wurtzite GaN, palladium on the gallium site, charge -1, spin 1, about Cs symmetry, nucleus: Ga with 4 N at 1.90 to 1.96 Å, 3.24 Å from the atom with the most spin, mean of 2 alike; DD-PBE0 on HSE06 geometries (remark: the isotropic part lacks core polarization); isotropic hyperfine parameter a(⁶⁹Ga): -16.5 MHz; axial hyperfine coupling constant b of ⁶⁹Ga (with A∥ = a + 2b): 0.53 MHz